Simulation summary

Crystal & Symmetry & Functional & Remark & Alloy formation enthalpy from the R3m parent compounds CdHgSTe and ZnHgSTe [meV atom⁻¹] \\
\hline
monoclinic Cd2Hg3S3Te3Zn & Cm & r²SCANh & doubtful: it includes the strain energy of another functional's geometry & 1.985 \\